{"compound": "the gas-phase reaction SnBr4 + HF → SnFBr3 + HBr", "method": "ωB97M-V//PBE0-D3(BJ)", "remark": "not checked against measurements; the barrier from the reactants' complex may be much higher", "ΔH‡ (298 K), one step, relative to separated reactants [kJ/mol]": 73.2, "one-step Gibbs activation energy at 298 K and 1 bar with respect to the free reactants [kJ/mol]": 111, "one-step Gibbs activation energy at 500 K and 1 bar with respect to the free reactants [kJ/mol]": 137, "one-step Gibbs activation energy at 700 K and 1 bar with respect to the free reactants [kJ/mol]": 164}
{"compound": "gas-phase reaction Se(OMe)2 → SeH(OMe) + HCHO", "method": "r²SCAN-D4//PBE0-D3(BJ)", "remark": "not checked against measurements", "one-step enthalpy of the transition state relative to the reactants at 298 K [kJ/mol]": 162.5}
{"compound": "gas-phase reaction cyclo[C(CH3)CH2CH2CH2CH2CH] → cyclo[C(CH3)CHCH2CH2CHCH] + H2", "method": "r²SCAN+rVV10//PBE0-D3(BJ)", "remark": "the same calculation in ωB97M-V missed its lab check on main-group barriers", "Eyring activation enthalpy at 298 K (single step) [kJ/mol]": 235.5}
{"compound": "gas-phase reaction SnMe3(nBu) → SnHMe3 + C4H8", "system": "C4H8: 1-butene", "method": "PBE0-D3(BJ)", "remark": "not checked against measurements", "one-step enthalpy of the transition state relative to the reactants at 298 K [kJ/mol]": 304.6, "single-step entropy of activation, ΔS‡, at 298 K and 1 bar [J/(mol K)]": -4}